When a slab model of the tetragonal HfO2 (100) surface (P42/nmc, free-standing, 8 cation layers) (indexed on a 3.6 × 3.6 × 5.2 Å cell, with 1 × (O added as a peroxide) on each face per 37 Å² cell) is calculated with PBEsol on r2SCAN+rVV10 geometries (remark: not checked against measurements), the energy of the crystal that it was cut from relative to the bulk monoclinic (P21/c) phase is 134.8 meV per cation.
When an unsupported (111) nanosheet comprising 5 cationic layers of orthorhombic Pca21-ZrO2 (polar axis c, bare) is calculated with PBEsol on r2SCAN+rVV10 geometries (remark: not checked against measurements), the energy of the crystal that it was cut from relative to the bulk monoclinic (P21/c) phase is 52.3 meV per cation and the vacuum level at the polarization's positive face minus that at its negative face is -1.31 eV.
When a slab model of the tetragonal Hf0.5Zr0.5O2 (110) surface (P42/nmc, free-standing, 6 cation layers) (indexed on a 3.6 × 3.6 × 5.2 Å cell, Hf and Zr in alternate planes, with 2 × (O replaced by NH) on each face per 26 Å² cell) is calculated with r2SCAN+rVV10 (remark: not checked against measurements), the energy of the crystal that it was cut from relative to the bulk monoclinic (P21/c) phase is 94.9 meV per cation.